Simulation summary

Formula, Symmetry, Case, Functional, Result
Hf8Co4SnSb3, Cm, -, HSEsol, density of states within about 0.4 eV of the Fermi level 0.461 states/eV per atom
L12 Pt3In, Pm-3m, "Mo substituting for In, 1 in 8", HSE12, density of states within about 0.4 eV of the Fermi level 0.417 states/eV per atom
A15 Ta3Au, Pm-3n, -, BLYP, density of states within about 0.4 eV of the Fermi level 1.125 states/eV per atom
Ca6Al2O, C2/m, -, DFT-r2SCAN, density of states within about 0.4 eV of the Fermi level 0.710 states/eV per atom
Ni4Pt3Co, No. 123, "Fe-for-Pt substitution (site 1 of 2), 16.7% Fe", DFT (LDA), density of states within about 0.4 eV of the Fermi level 1.355 states/eV per atom; spin polarisation near the Fermi level -35.74 %; net spin moment of the cell 12.2 μB; largest spin moment on one atom 2.867 μB
NbSe2, No. 187, "Sn-for-Se substitution (site 4 of 4), 1 in 24", rVV10, density of states within about 0.4 eV of the Fermi level 0.730 states/eV per atom
Ti2S3Se, No. 6, -, DFT (LDA), density of states within about 0.4 eV of the Fermi level 0.295 states/eV per atom
Fe9Zr2Hf, No. 166, -, DFT-r2SCAN, density of states within about 0.4 eV of the Fermi level 0.512 states/eV per atom; spin polarisation near the Fermi level -21.67 %; largest spin moment on one atom 2.598 μB